r2SCAN+rVV10 gives AgCuGe2Te4 in Fmm2 an E_f of 0.0 eV/atom.
r2SCAN+rVV10 gives RbAgZnTe2 in Cmme a per-atom electron population of the occupied Rb(4p) states of 6.0, a band center ε_4p − E_VBM of occupied Rb states of -11.53 eV, a per-atom electron population of the occupied Ag(4d) states of 9.9, a band center ε_4d − E_VBM of occupied Ag states of -3.69 eV, a per-atom electron population of the occupied Zn(3d) states of 10 and a band center ε_3d − E_VBM of occupied Zn states of -6.78 eV.
r2SCAN meta-GGA predicts that RbFe2S3 in Cmcm has a splitting between the top valence band and the next same-spin band of 0.00 eV.
r2SCAN+rVV10 shifted to the HSE06 gap gives C10H10Cl2N2 in C2/c a refractive index at 589 nm nearly normal to the ab plane of 1.67, a n(589 nm) at 5° from the a axis of 2.05 and a nb(589 nm) of 2.12.
r2SCAN meta-GGA gives HfNiRhAl in F-43m a magnetization M of 0.0 Bohr magnetons per atom.
r2SCAN meta-GGA predicts that ScNbIr2Sb2 in Pmn21 has a B/G ratio of 2.17, a longitudinal speed of sound of 4.97 km/s, a transverse speed of sound of 2.66 km/s, a mean sound velocity vm of 2.97 km/s, a TD of 324 K and a minimal lattice thermal conductivity (k_min) of 0.77 W m⁻¹ K⁻¹.
r2SCAN+rVV10 gives C16H16O6 in P-1 a minimum C–H interatomic distance of 1.08 Å, a minimum C–O interatomic distance of 1.21 Å and a shortest C–C bond length of 1.37 Å.
r2SCAN meta-GGA predicts that Y4CO3 in P2/c has a density of states at the Fermi level of 0.25 per eV per atom.
r2SCAN shifted to the HSE06 gap predicts that CaYO2Cl in C2/m has a photon energy at which the direct absorption coefficient reaches 1 μm⁻¹ of 5.67 eV, a computed offset of the absorption onset above the band gap of 0.15 eV, a photon energy at which the direct absorption coefficient reaches 10 μm⁻¹ of 6.70 eV, a direct-transition absorption coefficient α(589 nm) of 0.00 per μm and a photovoltaic efficiency limit of a 0.5 μm film from direct optical transitions of 0.0 %.
r2SCAN+U+rVV10 predicts that CsMgVI6 in C2 has an E_f of -1.0 eV/atom.
HSE06 hybrid DFT gives MnPaBr6 in R-3 a computed smallest direct band-gap energy Eg,dir of 3.16 eV.
r2SCAN meta-GGA gives SrN2 in P42/mnm an E_f of -0.6 eV/atom.
r2SCAN meta-GGA predicts that Ca2MgZn3Sn4 in P-4m2 has an average partial charge on calcium by Bader partitioning of 1.43 e, an average partial charge on magnesium by Bader partitioning of 1.52 e, an average partial charge on zinc by Bader partitioning of -0.16 e and an average partial charge on tin by Bader partitioning of -0.97 e.
r2SCAN+rVV10 predicts that C6H4O2NI in P21 has a minimum C–H interatomic distance of 1.08 Å, a minimum O–N interatomic distance of 1.22 Å, a shortest C–C bond length of 1.38 Å and a minimum C–I interatomic distance of 2.10 Å.
r2SCAN meta-GGA gives Ca3Au in Cmcm a Ca 3d projected DOS at the Fermi level (states/eV per Ca atom) of 0.63 and an Au 5d projected DOS at the Fermi level (states/eV per Au atom) of 0.037.
r2SCAN+rVV10 predicts that CsLaSiSe4 in P21 has a main component Vzz of the EFG tensor at Cs of 5.67 ×10²¹ V/m², a ηQ(Cs) of 0.42, a Cs quadrupolar coupling constant CQ (absolute value) of 0.470 MHz, a highest nuclear quadrupole resonance frequency of cesium of 0.099 MHz, a main component Vzz of the EFG tensor at La of -6.99 ×10²¹ V/m² and a ηQ(La) of 0.51.
r2SCAN+rVV10 gives TiTaBi in P4/nmm a λ at the reflectance dip of 600 nm and a reflectance at the dip of 42 %.
r2SCAN meta-GGA gives CaIr3Ge7 in R-3c an E_f of -0.4 eV/atom.
r2SCAN+U predicts that AcCrAsO6 in C2 has an E_hull of 88 meV atom⁻¹, a mass per unit volume of 6.43 g/cm3 and a formation energy E_f calculated with spin–orbit coupling (SOC) of -2.433 eV/atom.
r2SCAN meta-GGA predicts that LaPtCuAl2 in P4/nmm has a volume per atom of 19 A^3/atom.
r2SCAN shifted to the HSE06 gap predicts that PuClF in P-6m2 has a long-wavelength index of refraction of 2.78, an ε∞ of 7.74, a 589 nm refractive index of 2.72, a static electronic birefringence of 1.585, a birefringence (λ = 589 nm) of 1.470 and a photon energy at which the direct absorption coefficient reaches 1 μm⁻¹ of 1.16 eV.
r2SCAN+rVV10 predicts that KAlTe2 in I4/mcm has a hole effective mass in the ab plane of 0.58 m0 and an effective mass of holes in the c direction of 1.0 m0.
r2SCAN meta-GGA gives YZr2Cu in Immm an unscreened plasma energy of the conduction electrons of 4.06 eV, a lowest principal unscreened plasma frequency of 3.18 eV, a lowest plasmon excitation energy of 13.71 eV, a plasmonic figure of merit −ε′/ε″ at 633 nm of 0.09, an opaque-surface solar absorptance α_sol of 41 % and a daylight transmission at 10 nm thickness of 22 %.
r2SCAN meta-GGA predicts that Fe2Ni2Ir in C2/m has an E_f of -0.1 eV/atom.
r2SCAN+rVV10 predicts that Ra6Te5S in C2/m has a minimum Ra–S interatomic distance of 3.41 Å and a minimum Ra–Te interatomic distance of 3.54 Å.
r2SCAN meta-GGA gives C15 ErPt2 a bare plasma frequency ωpl of 3.96 eV, a vF,rms of 4.69 ×10⁵ m/s and a product of electrical resistivity ρ and carrier mean free path λ of 15.7 ×10⁻¹⁶ Ω m².
r2SCAN meta-GGA predicts that Fe2WGa in Fm-3m has a Fermi-level density of states g(EF) in the presence of SOC of 0.39 per eV per atom.
r2SCAN+rVV10 shifted to the HSE06 gap predicts that CsCdRhBr6 in P312 has a long-wavelength index of refraction of 1.92, an ε∞ of 3.68, a 589 nm refractive index of 2.00, a static electronic birefringence of 0.038, a birefringence (λ = 589 nm) of 0.054 and an Abbe no. of 13.
r2SCAN+U shifted to the HSE06 gap gives Na2LiVCl6 in R3 a long-wavelength index of refraction of 1.74, an ε∞ of 3.02, a 589 nm refractive index of 1.78, a static electronic birefringence of 0.001, a birefringence (λ = 589 nm) of 0.001 and an Abbe no. of 24.
r2SCAN meta-GGA predicts that Ba4Y2Cu7O15 in Cmmm has a computed E_gap of 0.0 eV.
r2SCAN meta-GGA gives RbFeTiS3 in Cmcm a computed E_gap of 0.1 eV.
r2SCAN meta-GGA predicts that TiAuSi in Pnma has an average QTAIM atomic volume of Ti of 10.9 Å3, an average QTAIM atomic volume of Au of 21.5 Å3 and an average QTAIM atomic volume of Si of 14.8 Å3.